First-principles data

Q: What does DFT-r2SCAN give for MgCoAl₄ (space group #51)?
A: The cell volume per atom is 16.0 A^3/atom.

Task: estimate the DFT-r2SCAN result for Ba₂YO₄ (space group #139).
Answer: density ρ 5.51 g/cm3, ΔE vs. competing phases 115 meV/atom, cohesive energy of the solid 5.69 eV per atom and D(E_F) 0.55 per eV per atom

Q: What does DFT-r2SCAN give for LiZn₁₄Pd₄AlO₂₀ (space group #111)?
A: The optical dielectric constant calculated with r2SCAN is 4.73.

Task: estimate the DFT-r2SCAN result for Tl₂MgNiAl₁₀F₃₆ (space group #2).
Answer: density ρ 3.93 g/cm3, ΔE vs. competing phases 7 meV/atom and cohesive energy of the solid 5.19 eV per atom

Task: estimate the DFT-r2SCAN result for Cu₃AlGeS₅ (space group #1).
Answer: density ρ 4.08 g/cm3 and cohesive energy of the solid 3.98 eV per atom

Task: estimate the r²SCAN+rVV10 result for HgCd₂ (space group #139).
Answer: density ρ 10.66 g/cm3, ΔE vs. competing phases -2 meV/atom, cohesive energy of the solid 1.15 eV per atom and D(E_F) 0.27 per eV per atom

Task: estimate the DFT-r2SCAN result for Be₂Al₂O₅ (space group #8).
Answer: theoretical VBM–CBM gap 5.76 eV

Q: What does r²SCAN+U with independent particles and HSE06's gap, where absorption reaches 1 per μm give for TiNbO₄ (space group #109) (gap: HSE06, wavelength: 589, thickness: 500)?
A: The threshold energy hν for an absorption coefficient of 1 per micron is 1.69 eV.